{"compound": "InAsS4", "space_group": "I-4", "system": "point defect Va_S", "method": "r2SCAN+rVV10 with HSE06 band edges", "transition level above valence band (-1/-2) [eV]": 2.52, "transition level below conduction band (-1/-2) [eV]": 0.42}